Calculated properties

Crystal & Functional & Remark & Result \\
\hline
AuSr/a-Al2O3 interface & r2SCAN with HSE06 band edges & a learned potential made the glass; doubtful & EF − Ev at the interface 5.14 eV \\
Ru3Pt/a-Al2O3 interface & r2SCAN with HSE06 band edges & a learned potential made the glass; doubtful & EF − Ev at the interface 3.49 eV \\
Rh3Ta on amorphous Al2O3 & r2SCAN with HSE06 band edges & a learned potential made the glass; doubtful & EF − Ev at the interface 3.81 eV \\
4H-SiC/a-Ca0.6Si0.4O1.02N0.25 interface & r2SCAN with hybrid band edges & a learned potential made the glass & valence band offset (VBO, barrier for holes) 1.38 eV \\
Au3Pt on amorphous HfSiO4 & r2SCAN with HSE06 band edges & a learned potential made the glass; doubtful & EF − Ev at the interface 3.57 eV \\
GaN/a-Al0.7P0.3O1.8 interface & r2SCAN with hybrid band edges & a learned potential made the glass & valence band offset (VBO, barrier for holes) 2.12 eV \\
4H-SiC/a-La0.6Al0.4O1.5 interface & r2SCAN with hybrid band edges & a learned potential made the glass & valence band offset (VBO, barrier for holes) 2.25 eV \\
Pt3Au/a-Al2O3 interface & r2SCAN with HSE06 band edges & a learned potential made the glass; doubtful & EF − Ev at the interface 3.31 eV \\
GaN/a-B2Si2O7 interface & r2SCAN with hybrid band edges & a learned potential made the glass & valence band offset (VBO, barrier for holes) 3.14 eV \\
MgRu/a-Al2O3 interface & r2SCAN with HSE06 band edges & a learned potential made the glass; doubtful & EF − Ev at the interface 4.96 eV \\
Rh3Al/a-ZrO2 interface & r2SCAN with HSE06 band edges & a learned potential made the glass; doubtful & EF − Ev at the interface 3.48 eV \\
Pt3Co/a-HfSiO4 interface & r2SCAN with HSE06 band edges & a learned potential made the glass; doubtful & EF − Ev at the interface 3.46 eV \\
Ir3W/a-ZrO2 interface & r2SCAN with HSE06 band edges & a learned potential made the glass; doubtful & EF − Ev at the interface 3.29 eV \\